[DFT (PBEsol)] diffusion of H along the Σ11 (113)[1-10] symmetric tilt GB in fcc Rh (remark: the same calculation in r2SCAN missed its lab check): energy barrier for interstitial hydrogen migration parallel to [1-10] = 0.41 eV, energy barrier for interstitial hydrogen migration parallel to [33-2] = 0.52 eV
[RPBE] hydrogen diffusion in bulk face-centered cubic silver (remark: the same calculation in r2SCAN missed its lab check): migration barrier of the interstitial H = 0.14 eV
[RPBE] H diffusing along the Rh(111)/TiN(111) CSL interface (Ti termination), near-coincidence 16:13 cell, rotated through 13.9°, TiN layer under -0.4% and -0.4% in-plane strain (remark: the same calculation in r2SCAN missed its lab check; an idealized interface): energy barrier for interstitial hydrogen migration parallel to [-101] = 0.47 eV, energy barrier for interstitial hydrogen migration parallel to [1-21] = 0.47 eV